Simulation summary

## nickel disilicide (NiSi2), close-packed B-type step (triangular microfacet) on the (111) surface, fluorite structure, unreconstructed, terrace ending in a whole Si-Ni-Si layer, one layer high, from the vicinal (110) surface with terraces 4.4 Å wide, second lowest-energy edge termination in PBEsol at midway chemical potentials, whose least coordinated atom is Ni with 4 neighbours, with 1 fewer Si atom per period than the crystal and its terraces would have
LDA on rescaled PBEsol geometries results
remark: the same calculation in r2SCAN+rVV10 missed its lab check
step energy per repeat unit at the midpoint of the pure-element chemical potential limits: 1406 meV
E_step per unit length (μ midway between the pure-element limits): 370.6 meV/Å
step energy per repeat unit under Ni-rich conditions (Δμ_Ni = 0 relative to elemental Ni): 1060 meV
step energy per repeat unit under Si-rich conditions (Δμ_Si = 0 relative to elemental Si): 1751 meV

## copper (Cu) (Fm-3m), [010] step on the (100) surface, unreconstructed, one layer high, from the vicinal (401) surface with terraces 7.1 Å wide
RPBE on rescaled PBEsol geometries results
remark: the same calculation in r2SCAN+rVV10 missed its lab check
E_step per period along the step: 234 meV
step formation energy β per unit length: 63.7 meV/Å

## cobalt disilicide (CoSi2), close-packed B-type step (triangular microfacet) on the (111) surface, fluorite structure, unreconstructed, terrace ending in a whole Si-Co-Si layer, one layer high, from the vicinal (221) surface with terraces 10.8 Å wide, third lowest-energy edge termination in PBEsol at midway chemical potentials, whose least coordinated atom is Co with 4 neighbours, with 1 fewer Si atom per period than the crystal and its terraces would have
LDA on rescaled PBEsol geometries results
remark: the same calculation in r2SCAN+rVV10 missed its lab check
step energy per repeat unit at the midpoint of the pure-element chemical potential limits: 1682 meV
E_step per unit length (μ midway between the pure-element limits): 450.0 meV/Å
step energy per repeat unit under Co-rich conditions (Δμ_Co = 0 relative to elemental Co): 1220 meV
step energy per repeat unit under Si-rich conditions (Δμ_Si = 0 relative to elemental Si): 2144 meV

## rhodium metal (Rh) (Fm-3m), {100}-microfaceted close-packed step (A step) on the (111) surface, unreconstructed, one layer high, from the vicinal (335) surface with terraces 8.5 Å wide
r2SCAN+rVV10 on rescaled PBEsol geometries results
remark: this method missed its lab check
E_step per period along the step: 559 meV
step formation energy β per unit length: 208.3 meV/Å

## nickel monoaluminide (NiAl) (Pm-3m), [1-10] step on the (110) surface, unreconstructed, one layer high, from the vicinal (4 4 -1) surface with terraces 11.4 Å wide, lowest-energy edge termination in PBEsol at midway chemical potentials, whose least coordinated atom is Al with 7 neighbours, with 0.5 more Al atoms per period than the crystal and its terraces would have
RPBE on rescaled PBEsol geometries results
remark: the same calculation in r2SCAN+rVV10 missed its lab check
step energy per repeat unit at the midpoint of the pure-element chemical potential limits: 468 meV
E_step per unit length (μ midway between the pure-element limits): 113.5 meV/Å
step energy per repeat unit under Ni-rich conditions (Δμ_Ni = 0 relative to elemental Ni): 790 meV
step energy per repeat unit under Al-rich conditions (Δμ_Al = 0 relative to elemental Al): 146 meV

## scandium trialuminide (Al3Sc), close-packed B-type step (triangular microfacet) on the (111) surface, L12 structure, unreconstructed, one layer high, from the vicinal (221) surface with terraces 8.3 Å wide, second lowest-energy edge termination in PBEsol at midway chemical potentials, whose least coordinated atom is Al with 7 neighbours, with 0.33 fewer Sc atoms per period than the crystal and its terraces would have
RPBE on rescaled PBEsol geometries results
remark: the same calculation in r2SCAN+rVV10 missed its lab check
step energy per repeat unit at the midpoint of the pure-element chemical potential limits: 588 meV
E_step per unit length (μ midway between the pure-element limits): 100.6 meV/Å
step energy per repeat unit under Al-rich conditions (Δμ_Al = 0 relative to elemental Al): 299 meV
step energy per repeat unit under Sc-rich conditions (Δμ_Sc = 0 relative to elemental Sc): 878 meV

## ruthenium metal (Ru) (P6_3/mmc), step running along [-12-10] that results from misorientation towards (0001) on the (10-11) surface, unreconstructed, terrace ending in a close pair of planes, one layer high, from the vicinal (20-23) surface with terraces 10.8 Å wide, lowest-energy edge termination in PBEsol, whose least coordinated atom is Ru with 7 neighbours
PBEsol results
remark: the same calculation in r2SCAN+rVV10 missed its lab check; depends on the convention for the terraces' area, here their perpendicular projection
E_step per period along the step: 400 meV
step formation energy β per unit length: 148.8 meV/Å

## iridium (Ir) (Fm-3m), {100}-microfaceted close-packed step (A step) on the (111) surface, unreconstructed, one layer high, from the vicinal (223) surface with terraces 11.0 Å wide
RPBE on rescaled PBEsol geometries results
remark: the same calculation in r2SCAN+rVV10 missed its lab check
E_step per period along the step: 594 meV
step formation energy β per unit length: 215.9 meV/Å

## molybdenum disilicide (MoSi2), [001] step on the (110) surface, C11b structure, unreconstructed, one layer high, from the vicinal (320) surface with terraces 11.3 Å wide
r2SCAN+rVV10 on rescaled PBEsol geometries results
remark: this method missed its lab check
E_step per period along the step: 1221 meV
step formation energy β per unit length: 156.3 meV/Å

## molybdenum (Mo) (Im-3m), [1-10] step on the (110) surface, unreconstructed, one layer high, from the vicinal (5 5 -2) surface with terraces 7.8 Å wide
r2SCAN+rVV10 on rescaled PBEsol geometries results
remark: this method missed its lab check
E_step per period along the step: 820 meV
step formation energy β per unit length: 184.2 meV/Å

## ruthenium aluminide (RuAl) (Pm-3m), step (edge ∥ [010]) on the (100) surface (Al termination), unreconstructed, one layer high, from the vicinal (401) surface with terraces 11.9 Å wide, lowest-energy edge termination in PBEsol at midway chemical potentials, whose least coordinated atom is Al with 6 neighbours, with 0.5 more Al atoms per period than the crystal and its terraces would have
PBEsol results
remark: the same calculation in r2SCAN+rVV10 missed its lab check
step energy per repeat unit at the midpoint of the pure-element chemical potential limits: 957 meV
E_step per unit length (μ midway between the pure-element limits): 321.5 meV/Å
step energy per repeat unit under Ru-rich conditions (Δμ_Ru = 0 relative to elemental Ru): 1264 meV
step energy per repeat unit under Al-rich conditions (Δμ_Al = 0 relative to elemental Al): 650 meV

## tungsten disilicide (WSi2), [001] step on the (110) surface, C11b structure, unreconstructed, one layer high, from the vicinal (530) surface with terraces 9.1 Å wide
PBEsol results
remark: the same calculation in r2SCAN+rVV10 missed its lab check
E_step per period along the step: 1121 meV
step formation energy β per unit length: 143.3 meV/Å